{"formula": "MoO3", "sg": "R-3m", "xc": "GGA-PBE", "remark": "doubtful", "DOS within ~0.4 eV of E_F [states/eV per atom]": 0.188}
{"formula": "Zr2PtZn", "sg": "P4mm", "xc": "r2SCAN meta-GGA", "DOS within ~0.4 eV of E_F [states/eV per atom]": 0.542}